First-principles data

compound & space group & functional & remark & enthalpy of mixing ΔH_mix from the P2/m end members Y₃Sc₃In₂N₈ and Y₃Al₃In₂N₈ [meV/atom] \\
\hline
Y₃Sc₂AlIn₂N₈ & P2/m & HSE06 & doubtful: it includes the strain energy of another functional's geometry & 13.12 \\